First-principles data

With optB88-vdW//rev-vdW-DF2, we obtain for the reaction cyclo[C(CH(CH3)2)CH(O)CHC(CH3)CHCH]* → cymene* + O* on Ru(0001) (cymene: p-cymene) (remark: the same calculation in rev-vdW-DF2 missed its lab check) an E$_{TS}$ − E$_{IS}$, with the adsorbed reactant as initial state of 0.50 eV.
Calculations on the reaction SiH3OC(CH3)(CHC(CH3)(O))* → acac* + SiH3* on Mo(110) (acac: acetylacetonate) with RPBE//rev-vdW-DF2 (remark: a lower, chelated state may have been missed; it probably has a faster way to split) yield an E$_{TS}$ − E$_{IS}$, with the adsorbed reactant as initial state of 0.30 eV.